DFT results

| compound | symmetry | case | method | average distance between the defect Si atom and 3 neighboring O atoms [Å] |
|---|---|---|---|---|
| HfZrO4 | Pc | Si substitutional on Hf (Si_Hf), polar orthorhombic polymorph, Hf/Zr ordered in alternate (001) layers, net charge -1, local symmetry C1 | RPBE at r2SCAN's lattice | 1.716 |